According to r²SCAN+rVV10, the reaction [C5H7O2]* + Mo(cht)(CO)3 → [C5H7O2]Mo(cht)(CO)2* + CO (Mo(cht)(CO)3 = tricarbonyl(cycloheptatriene)molybdenum) at a full inhibitor layer of acetylacetone (enol) (bound by Hacac → C5H7O2* + ½ H2; 3.3 per nm²) on bare Mo(110) (1.54 nm² cell) (remark: not checked against measurements; an unconfirmed saddle) has a transition-state energy referenced to the reactants at infinite separation of 1.61 eV and an activation barrier from the adsorbed state of 2.30 eV.
At the r²SCAN+rVV10 level, the reaction MoF6 → MoF5* + F* at a full inhibitor layer of acetic acid (bound by AcOH + NH2* → C2H3O2* + NH3; 4.3 per nm²), less one molecule per cell, on a-Si3N4 with 4.3 NH2/nm² and 4.3 NH/nm² (1.16 nm² surface unit cell) (remark: not checked against measurements; its edge-sharing tetrahedra may be unusually reactive; one patch of a glass that a learned potential made; the slab has a lower form) shows a transition-state energy referenced to the reactants at infinite separation of -0.40 eV, an activation barrier from the adsorbed state of 0.50 eV, a transition-state destabilization by the inhibitor (positive if raised), inhibited minus uninhibited surface at their respective best sites of 0.24 eV and a ΔE_rxn (separated reactants → adsorbed products) of -1.31 eV.
According to ωB97M-V//r²SCAN+rVV10, the reaction O-H* + Si2Cl6 → O-Si(SiCl3)Cl2* + HCl at a full inhibitor layer of (dimethylamino)trimethylsilane (bound by SiMe3(NMe2) + H* → SiC3H9* + C2H7N; 0.7 per nm²) on SiOCH, modeled as methylated amorphous SiO2 with 2.8 Si-CH3 and 1.4 OH per nm² (1.45 nm² surface unit cell) (remark: not checked against measurements; one patch of a glass that a learned potential made; the slab may have a lower form) has a transition-state energy referenced to the reactants at infinite separation of 0.82 eV, an activation barrier from the adsorbed state of 1.40 eV, a transition-state destabilization by the inhibitor (positive if raised), inhibited minus uninhibited surface at their respective best sites of 0.53 eV, a ΔE_rxn (separated reactants → adsorbed products) of -0.45 eV and a ΔE_r for non-interacting reactants going to non-interacting products of -0.13 eV.
According to HSE06-D3(BJ)//r²SCAN+rVV10, the reaction GeCl4 → GeCl3* + Cl* on amorphous Al2O3 with 7.2 OH/nm² (1.11 nm² surface unit cell) (remark: r2SCAN+rVV10 missed its lab check on barriers; a lower path may exist; one patch of a glass that a learned potential made; the saddle may be that of another motion; the slab has a lower form) has a transition-state energy referenced to the reactants at infinite separation of -0.11 eV.
At the optB88-vdW//r²SCAN+rVV10 level, the reaction Hf(NEtMe)4 → Hf(NEtMe)3* + NEtMe* (Hf(NEtMe)4 = tetrakis(ethylmethylamido)hafnium) at a full inhibitor layer of trimethoxy(propyl)silane (bound by Si(nPr)(OMe)3 → SiC6H15O3* + ½ H2; 1.9 per nm²) on clean ruthenium (0001) surface (1.57 nm² surface unit cell) (remark: not checked against measurements; the inhibitors move aside, over an unknown barrier) shows a transition-state energy referenced to the reactants at infinite separation of 1.66 eV, an activation barrier from the adsorbed state of 2.82 eV, a transition-state destabilization by the inhibitor (positive if raised), inhibited minus uninhibited surface at their respective best sites of 3.98 eV and a ΔE_rxn (separated reactants → adsorbed products) of -0.14 eV.
At the ωB97M-V//r²SCAN+rVV10 level, the reaction [C5H7O2]* + Hf(MeCp)2Me(OMe) → Me* + [C5H7O2]Hf(MeCp)2(OMe)* (Hf(MeCp)2Me(OMe) = methoxo(methyl)bis(methylcyclopentadienyl)hafnium) at a full inhibitor layer of acetylacetone (enol) (bound by Hacac + OH* → C5H7O2* + H2O; 3.3 per nm²) on amorphous HfO2 with 6.7 OH/nm² (1.19 nm² surface unit cell) (remark: not checked against measurements; an unconfirmed saddle; one patch of a glass that a learned potential made) shows a transition-state energy referenced to the reactants at infinite separation of 1.19 eV and an activation barrier from the adsorbed state of 2.05 eV.
According to PBE0-D3(BJ) on r²SCAN+rVV10 geometries, the reaction Si-C + H2O → Si-OH + H-C of one molecule with one Si-C bond in organosilicate glass (SiCOH) with 25% of its bridges as Si-CH2-Si (Si32C16O48H32 model) (one bond selected for low E_TS, r = 1.84 Å, θ(Si–C–X) = 105°/113°/122°, nearest neighbors of attacked Si: 2 O and 2 C, of leaving C: 2 H and 2 Si) (remark: barely checked against measurements; the glass is a bond-switching model; probably about 0.2 eV too low, to judge by coupled cluster on molecules) has a transition-state energy relative to the gas-phase molecule and pristine glass of 1.75 eV and a barrier height from the molecule's lowest-energy configuration adjacent to the bond of 2.14 eV.
According to ωB97M-V//r²SCAN+rVV10, the reaction [C6H6N]* + Hf(NMe2)4 → NMe2* + [C6H6N]Hf(NMe2)3* (Hf(NMe2)4 = tetrakis(dimethylamido)hafnium) at a full inhibitor layer of aniline (bound by aniline + OH* → C6H6N* + H2O; 2.3 per nm²) on hydroxylated m-ZrO2(-111), bridging OH coverage 4.5 nm⁻² (1.33 nm² surface unit cell) (remark: not checked against measurements; from a constrained structure, not a true saddle; the top may be a constrained point on the way into the layer) has a transition-state energy referenced to the reactants at infinite separation of -0.45 eV.
According to rev-vdW-DF2//r²SCAN+rVV10, the reaction BuCHCH2 → C6H11* + H* (by C-H scission, with the H going to the surface's N; BuCHCH2 = 1-hexene) on bare TiN(100) (1.16 nm² cell) (remark: r2SCAN+rVV10 missed its lab check on barriers) has a transition-state energy referenced to the reactants at infinite separation of 0.46 eV.
According to r²SCAN+rVV10, the reaction Hf(NMe2)4 → C8H23HfN4* + H* (by C-H scission; Hf(NMe2)4 = tetrakis(dimethylamido)hafnium) at a full inhibitor layer of butylphosphonic acid (bound by BuPO3H2 → PC4H10O3* + ½ H2; 5.4 per nm²) on clean copper (111) surface (1.48 nm² surface unit cell) (remark: not checked against measurements; a surface atom is drawn up, over an unknown barrier; from a constrained structure, not a true saddle) has a transition-state energy referenced to the reactants at infinite separation of 3.43 eV and an activation barrier from the adsorbed state of 3.97 eV.
According to optB88-vdW//r²SCAN+rVV10, the reaction [CH3S]* + HfCl4 → Cl* + [CH3S]HfCl3 at a full inhibitor layer of methanethiol (bound by MeSH → CH3S* + ½ H2; 8.1 per nm²), less one molecule per cell, on bare W(110) (1.48 nm² cell) (remark: not checked against measurements; a lower path may exist; the reference layer relaxed to a lower form) has a transition-state energy referenced to the reactants at infinite separation of 0.82 eV and an activation barrier from the adsorbed state of 1.35 eV.
At the r²SCAN on r²SCAN+rVV10 geometries level, the reaction Mg-O + H2O → Mg-OH + H-O of one molecule with one Mg-O bond in a-MgAl2O4 (at one 2.14 Å bond picked for a low product, with the attacked Mg bonded to 5 O, and the leaving O to 2 Al and 2 Mg at angles of 106°, 116° and 130° to the bond) (remark: barely checked against measurements; a learned potential made the glass; other bonds change too; probably about 0.2 eV too low, to judge by coupled cluster on molecules; the search is unsure in glasses with a metal; includes a lasting rearrangement of the glass) shows a transition-state energy relative to the gas-phase molecule and pristine glass of 0.30 eV.
According to r²SCAN on r²SCAN+rVV10 geometries, the reaction Si-O + NH3 → Si-NH2 + H-O of one molecule with one Si-O bond in carbon-doped oxide (SiCOH) with one CH3 for every three Si (amorphous Si30C10O55H30 model) (one representative site, d(Si–O) = 1.62 Å, ∠Si–O–Si = 137°, attacked Si bound to 4 O, leaving O to 2 Si) (remark: barely checked against measurements; the glass is a bond-switching model; probably about 0.2 eV too low, to judge by coupled cluster on molecules) has a transition-state energy relative to the gas-phase molecule and pristine glass of 1.81 eV and a barrier height from the molecule's lowest-energy configuration adjacent to the bond of 1.92 eV.
According to r²SCAN on r²SCAN+rVV10 geometries, the reaction Si-O + HCl → Si-Cl + H-O of one molecule with one Si-O bond in organosilicate glass (SiCOH) with CH3/Si = 2/3 (Si27C18O45H54 model) (a single 1.65 Å bond, picked for its low TS energy, between the attacked Si (bound to 3 O, 1 C) and the leaving O (bound to 2 Si, bond angle 127°)) (remark: barely checked against measurements; the glass is a bond-switching model; probably about 0.2 eV too low, to judge by coupled cluster on molecules) has a transition-state energy relative to the gas-phase molecule and pristine glass of 0.98 eV and a barrier height from the molecule's lowest-energy configuration adjacent to the bond of 0.97 eV.
At the rev-vdW-DF2//r²SCAN+rVV10 level, the reaction O-H* + Mo(NMe2)4 → O-Mo(NMe2)3* + HNMe2 (Mo(NMe2)4 = tetrakis(dimethylamido)molybdenum) on native cobalt oxide, modelled as wurtzite CoO(0001) with 5.7 bridging OH/nm² (1.40 nm² surface unit cell) (remark: r2SCAN+rVV10 missed its lab check on barriers; a spin crossing wasn't calculated; this method nearly closes the oxide's gap) shows a transition-state energy referenced to the reactants at infinite separation of -1.05 eV.
According to rev-vdW-DF2//r²SCAN+rVV10, the reaction SiH2(g) + CH3* → CH2(SiH3)* (insertion in a surface bond) at a surface C atom at a step's edge on otherwise H-covered 4H-SiC(0001) with bilayer steps (a neighbouring C bears H, 2.62 nm² cell) (remark: not checked against measurements; a structure isn't fully relaxed) has an apparent barrier referenced to separated reactants of 0.31 eV.